Computed values

Calculations on XeBr2 in #139 with r²SCAN+D3(BJ) yield a calculated direct band gap of 2.341 eV.

With HSE06, we obtain for In5SbAs4 in #139 a calculated bandgap of 0.00 eV.

Calculations on CdClI in #11 (+3.6% [001] uniaxial strain, lateral dimensions fixed) with LDA (remark: doubtful: it relaxed to a cell whose proportions differ from the given one's by over 8%) yield a ΔE vs. the undeformed cell of 6.662 meV/atom and a longitudinal stress in uniaxial tension (+) or compression (−) of 2.082 GPa.

With r²SCAN, we obtain for RbCrSe2 in #166 (using the CsCrSe2 cell parameters) a maximum spin magnetic moment on a single atom of 2.995 μB.

With r²SCAN+D4, we obtain for C6H2B2Cl2O4 in #2 (external pressure of 2 GPa) an effective mass of electrons of 1.56 m_e.

With rVV10, we obtain for SnSTe in #166 an electronic density of states near the Fermi level (within about 0.2 eV) of 0.476 states/eV per atom and an energy relative to the P2/m phase of 37.73 meV/atom.

Calculations on InGaSTe in #160 with TM yield an effective mass of electrons of 0.14 m_e.

Calculations on Mg2Sc6O in #225 (biaxially strained by -1.2% in the (001) plane) with HSE06 yield a calculated bandgap of 0.00 eV.

Calculations on BaCa3Se4 in #65 with PBEsol yield a calculated bandgap of 1.76 eV.

Calculations on BaSr4Mg4 in I4/mmm with TM (remark: doubtful: it includes the strain energy of another functional's geometry) yield a ΔHf of 0.02 eV/atom.

Calculations on Zr8Cr in #139 with PBEsol yield an electronic density of states near the Fermi level (within about 0.2 eV) of 1.466 states/eV per atom, an isotropic shear modulus μ (Hill approximation) of 26.68 GPa, a Young's modulus E in the Hill approximation of 73.24 GPa, a second-order elastic constant C11 of 114.6 GPa, a second-order elastic constant C12 of 87.24 GPa and a second-order elastic constant C13 of 79.13 GPa.

With PET-OMat-S (machine-learned potential), we obtain for Ca4CdSn2 in #166 an isotropic shear modulus μ (Hill approximation) of 22.64 GPa, a Young's modulus E in the Hill approximation of 54.99 GPa, a second-order elastic constant C11 of 63.26 GPa, a second-order elastic constant C12 of 18.31 GPa, a second-order elastic constant C13 of 15.72 GPa and a second-order elastic constant C33 of 63.02 GPa.

With HSE06, we obtain for In5P2As2Sb in #5 a calculated direct band gap of 0.654 eV.

Calculations on Ti3Co3RuAl in C2221 (+2.25% shear strain between [100] and [010]) with PBEsol yield an electronic density of states near the Fermi level (within about 0.4 eV) of 0.787 states/eV per atom, a spin polarisation near the Fermi level of 20.59 %, a maximum spin magnetic moment on a single atom of 0.708 μB, a ΔE vs. the undeformed cell of 1.911 meV/atom and a shearing stress of 2.111 GPa.

Calculations on Mg2CdZnO4 in #156 (biaxially strained by +2.4% in the (0001) plane) with r²SCAN (remark: doubtful) yield a static relative permittivity of 8.1.

Calculations on AlYAg2 in Fm-3m with PBEsol yield a bulk elastic modulus of 95 GPa.

Calculations on HgN2 in C2/m (at 0.5 GPa) with HSE06 yield a calculated direct band gap of 0.761 eV.

Calculations on FeCu2Al4 in R-3m (R-3m order with 100% unlike pairs) with PBEsol (remark: doubtful: the average over energy may be far from the value at the Fermi level itself, and can even change the other way) yield an electronic density of states near the Fermi level (within about 0.4 eV) of 0.390 states/eV per atom.

With HSE06, we obtain for ErV2 in P6/mmm a net magnetic moment μ of 0.99 μB/atom.

Calculations on GaIn4AsSb4 in R3m (+1.5% uniaxial strain along [0001], other dimensions held) with r²SCAN yield an electronic density of states near the Fermi level (within about 0.2 eV) of 0.058 states/eV per atom, a ΔE vs. the undeformed cell of 2.013 meV/atom and a longitudinal stress in uniaxial tension (+) or compression (−) of 1.332 GPa.

Calculations on Rb2MgCaF6 in #225 with PET-MAD-S 1.6 (machine-learned potential) yield an average volume per atom of 15.3 Å^3/atom.

Calculations on BaFe2As4O14 in #15 with PBEsol (remark: not the ground state; doubtful) yield an effective mass of electrons of 3.33 m_e.

Calculations on SnGe5 in #11 (biaxially strained by +1% in the (001) plane) with r²SCAN yield a lattice constant a of 7.225 Å, a unit-cell parameter b of 4.163 Å, a c-axis lattice parameter of 10.04 Å, a density of 5.302 g/cm3, a mean nearest-neighbour (NN) spacing of 2.498 Å and a d_min(Sn–first shell) of 2.611 Å.

Calculations on NbCu3 in #139 with MACE-MPA-0 (machine-learned potential) yield a lowest zone-centre optic mode frequency (negative when imaginary) of 150.9 1/cm.

With r²SCAN, we obtain for La2Y3LuO9 in #156 an average volume per atom of 14.4 Å^3/atom.

Calculations on C10H8N2 in P21/c (at 4.5 GPa) with BEEF-vdW yield a calculated bandgap of 2.99 eV.

Calculations on MnCrAl6 in #123 with MACE-MPA-0 (machine-learned potential) yield a bulk elastic modulus of 102 GPa.

Calculations on HfAgCuAl in F-43m with PET-OMat-S (machine-learned potential) yield a bulk elastic modulus of 126 GPa.

Calculations on Ge8Bi2AsP3 in #6 with HSE06 yield an electronic density of states near the Fermi level (within about 0.4 eV) of 0.291 states/eV per atom.

With SevenNet-0 (machine-learned potential), we obtain for CoAgInSb in #10 (remark: without LO-TO splitting) a highest optical phonon frequency at Γ of 205 1/cm.

Calculations on BaNa6Sb in #166 with LDA yield an electronic density of states near the Fermi level (within about 0.2 eV) of 0.576 states/eV per atom.

With WC, we obtain for Ta2CoAl3 in R-3m an electronic density of states near the Fermi level (within about 0.2 eV) of 0.801 states/eV per atom.